CaOCl (C2/m) by rVV10 -> formation energy -2.41 eV per atom
Al2CO (I-42d) by DFT-LDA -> formation energy -1.41 eV per atom
Sc4CN (P2/m) by HSE -> formation energy -0.97 eV per atom
KNa2AuO2 (Pnnm) by N12 -> formation energy -1.00 eV per atom
HfTi3Sn2C6 (P3m1) by PET-MAD-S 1.6+D3(BJ) (machine-learned potential) -> formation energy 0.02 eV per atom
RbOsF6 (R-3m) by vdW-DF2 -> formation energy -2.48 eV per atom
Pb2HgO2Cl2 (C2/m) by GGA-PBEsol -> formation energy -1.03 eV per atom
CsCaBrCl2 (P4/mbm) by PBEsol+D3(BJ) -> formation energy -2.68 eV per atom